Calculated properties

According to PBEsol, BaSe2 (space group C2/c) has a highest zone-centre vibration of the computed cell of 217.7 cm⁻¹.

At the PET-OMat-S (machine-learned potential) level, monoclinic TaTiNb22 (space group C2/m) shows a highest zone-centre vibration of the computed cell of 214.6 cm⁻¹ and an energy of mixing from TiNb11 and TaNb11 in the Cmmm structure of -0.336 meV/atom.

At the PET-MAD-S 1.6 (machine-learned potential) level, Ag3Hg2In3Se8 (space group P-4) shows a highest zone-centre vibration of the computed cell of 209.9 cm⁻¹.

At the PBEsol level, monoclinic CsRbLiSb (space group P21/m) shows a highest zone-centre vibration of the computed cell of 436.1 cm⁻¹, a median energy of the optical transitions of 2.734 eV and an energy of mixing from Cs2LiSb and Rb2LiSb in the Cmcm structure of -0.315 meV/atom.

According to PET-MAD-S 1.6 (machine-learned potential), Cs4Li4Se3S (space group Cm) has a highest zone-centre vibration of the computed cell of 634.2 cm⁻¹.

At the MACE-MPA-0 (machine-learned potential) level, LaLuTa2N4O2 (space group Fmm2) shows a highest zone-centre vibration of the computed cell of 919.8 cm⁻¹.

According to SevenNet-0 (machine-learned potential), tetragonal Hf8FeCoZn2 (space group I4/mmm) has a highest zone-centre vibration of the computed cell of 147.2 cm⁻¹ and an energy of mixing from Hf4FeZn and Hf4CoZn in the P4/mmm structure of -2.119 meV/atom.

According to SevenNet-0 (machine-learned potential), U4Pd3PtAu16 (space group P-43m) has a highest zone-centre vibration of the computed cell of 227.7 cm⁻¹.

According to PET-OMat-S (machine-learned potential), AgNiPd3Sn (space group R3m) has a highest zone-centre vibration of the computed cell of 311.7 cm⁻¹.